DFT (LDA) predicts that o-ZrO2 (Pca2₁, polar) ((101) film, ε_biax = +1%, homogeneous ferroelectric switching, layer-swapping path (polar to spacer, spacer to polar)) (remark: not checked against measurements) has a spontaneous polarization Ps (half the switched charge along c) of 53.8 μC/cm².
DFT (LDA) predicts that oxygen-doped wurtzite AlN (6.25% of the anion sites) with 2.08% compensating cation vacancies ((0001) film at -1% biaxial strain, Al47N45O3 cell, uniform polarization reversal through the layered hexagonal structure) has a spontaneous polarization Ps (half the switched charge along c) of 136.8 μC/cm².
DFT-PBEsol gives o-Hf0.5Zr0.5O2 (Pca2₁, polar) (-2% biaxially strained (101) film, disorder represented by a single Hf16Zr16O64 SQS, concerted polarization flip, polar and spacer layers exchanging roles) (remark: not checked against measurements) a spontaneous polarization Ps (half the switched charge along c) of 58.7 μC/cm².